Calculated properties

Ge2Si in Pmma, #51 / DFT-r2SCAN / calculated bandgap: 0.43 eV
ordered Ge0.75Si0.25 in P-4m2, #115 / DFT-HSE06 / calculated bandgap: 0.91 eV
Cd7GaSi7BAs12P4 in P1 / B3LYP / calculated bandgap: 1.52 eV
V2Mo3O12 in Pca21, #29 / r2SCAN+U / calculated bandgap: 0.96 eV
HgCd4TeSe4 in I-4, #82 / DFT-HSE06 / calculated bandgap: 1.13 eV
NaLu2CuSe4 in P2/m / DFT-HSE06 / calculated bandgap: 2.09 eV
Li4GaAl3Te4Se4 in P1 / HSE06+D3 / calculated bandgap: 2.98 eV
Hg7In2Se8S2 in P-4, #81 / DFT-HSE06 / calculated bandgap: 1.08 eV
CsMg2RhTa3O11(OH) in P-1, #2 / DFT-HSE06 / calculated bandgap: 3.96 eV
KSc(CO3)2 in R-3c, #167 / DFT-HSE06 / calculated bandgap: 5.81 eV
Sc4Cr5MoO24 in Cmm2, #35 / DFT-HSE06 / calculated bandgap: 3.18 eV
Ga3AlSbAs3 in P3m1 / r2SCAN+rVV10 / calculated bandgap: 0.26 eV
LaNb7O12 in P21/c, #14 / DFT-HSE06 / calculated bandgap: 1.21 eV
Ga3SbO6F2 in P-31c, #163 / G0W0 with spin-orbit coupling / calculated bandgap: 5.51 eV
wurtz-stannite Li2CdGeO4 / DFT-r2SCAN / calculated bandgap: 3.09 eV
Ag2MnTeO6 in P-31c, #163 / HSE06+D3 / calculated bandgap: 2.36 eV